Computed values

1. bare MgO(100), surface Mg atom (bonded to 5 O, and to N of the adsorbate; 0.1 Å above the adsorbate-free surface's top heavy atom) beside intact adsorbed NH3, coverage 0.71 per nm²: PBEsol ΔSCF on r²SCAN+rVV10 geometries (remark: its calibration, in a metal, may not carry over) Mg 2p3/2 core ionization energy (relative to the vacuum level of the surface with no adsorbate, calibrated using one experimental peak) 53.42 eV